When LaScPtNiZn4 in Amm2, #38 is calculated with r2SCAN, the formation energy per atom is -0.52 eV atom⁻¹.
When LiP in P21/c, #14 is calculated with HSE06, the theoretical VBM–CBM gap is 1.49 eV.
We ran PBEsol on Au5Zn2 in C2/c, #15 (remark: without LO-TO splitting) and found that its highest Γ-point phonon frequency is 174 1/cm.
When a (100) slab of SrLa7 in Immm, #71 (film 7.4 angstroms in thickness) is calculated with r2SCAN (remark: doubtful), the density of states within about 0.2 eV of the Fermi energy is 1.436 states/eV per atom.
When a (100) slab of Rb3O4F in I4/mmm, #139 (film 6.1 angstroms in thickness) is calculated with LDA, the WF is 3.78 eV.
We ran r2SCAN on Sc2Pd2Sn in P4/mbm, #127 and found that its volume per atom is 18.9 Å³ per atom.
When MoPd2Si3 in Pmc21, #26 is calculated with r2SCAN, the density of states within about 0.4 eV of the Fermi energy is 0.265 states/eV per atom.
We ran LDA on silicon incorporated on the titanium sublattice (Si_Ti) in δ′-Ti2N (Si doping level: 5%) and found that its density of states within about 0.4 eV of the Fermi energy is 0.503 states/eV per atom.
When Ga8Te3SeS4 in P1 is calculated with GW (G0W0@PBEsol), the theoretical largest Eg near the Fermi energy is 1.705 eV and the theoretical energy of the lowest unoccupied state relative to the highest occupied state is 1.705 eV.
We ran PBEsol on SrMgPdGe2 in I-4m2, #119 and found that its volume per atom is 20.3 Å³ per atom.
When a (001) slab of RbNaZnS2 in C2/c, #15 (film 10.6 angstroms in thickness) is calculated with PBEsol, the E_vac − E_VBM is 4.47 eV.
We ran PET-OMat-S+D3(BJ) (machine-learned potential) on a sheet of InGaSe3 in Cmc21 (2 layers) and found that its cleavage energy Ecl is 0.33 J/m^2.
We ran r2SCAN on Tl3InCu2Cl4Br4 in Amm2 (remark: doubtful: it includes the strain energy of another functional's geometry) and found that its formation energy per atom is -0.88 eV atom⁻¹.
We ran HSE06 on zirconium incorporated on the lanthanum sublattice (Zr_La) in LaRuFeSi2 in I-4m2, #119 (on 1 of 5 sublattice sites) and found that its density of states within about 0.4 eV of the Fermi energy is 0.396 states/eV per atom.
We ran PBEsol on a neutral vacancy on the magnesium sublattice (V_Mg) (7-fold site) in Mg4PdAg2 in R-3m, #166 (28 atoms per supercell, pure elements as reference) and found that its formation enthalpy is 1.81 eV.
When ordered Hf1.5Ti0.5Pd in P4mm, #99 is calculated with PBEsol, the C33 is 175.4 GPa, the C44 is 81.93 GPa, the VRH Poisson's ratio is 0.320, the vL (polycrystal) is 4.340 km/s, the aggregate shear-wave velocity VS is 2.231 km/s and the ΘD (elastic) is 283.8 K.
We ran HSE06 on the (010) surface of HgZnSSe in Pm (14.1 Å film) and found that its nearest-neighbor distance averaged over all atoms is 2.412 Å, its slab thickness between the outermost nuclei is 12.49 Å and its closest atom–atom distance is 2.272 Å.
When Ni substituting for Pd (next to 8 Pd, 2 Pt and 2 Rh) in RhPtPd6 in P4/mmm (1 in 24) is calculated with PBEsol, the cell parameter a is 3.856 Å, the unit-cell parameter c is 7.722 Å, the mean dopant-site bond length (CN = 12) is 2.693 Å and the relative change in mean atomic volume is -0.705 %.
We ran r2SCAN+rVV10 on a two-dimensional crystal of Hf4ZrS4Se6 and found that its E_vac − E_VBM is 6.14 eV.
When the (10-10) surface of Sc3MnAl3Si2 in P-62m (17.1 Å film) is calculated with r2SCAN (remark: not the ground state), the surface formation energy is 1.53 J/m^2.
We ran r2SCAN on CsPH in P1, #1 and found that its cell parameter a is 5.545 Å, its unit-cell parameter b is 6.468 Å and its unit-cell parameter c is 6.609 Å.
We ran HSE06 on a (010) slab of ZnWO4 in P21/c, #14 (film 9.3 angstroms in thickness) and found that its E_vac − E_VBM is 8.63 eV.
We ran optB88-vdW on Ta in Im-3m, #229 and found that its density of states within about 0.4 eV of the Fermi energy is 1.352 states/eV per atom.
When neutral oxygen at an interstitial site (O_i) in MoPd9Ag2 in P4/mmm, #123 (24 atoms per supercell) is calculated with r2SCAN, the density of states within about 0.4 eV of the Fermi energy is 0.745 states/eV per atom.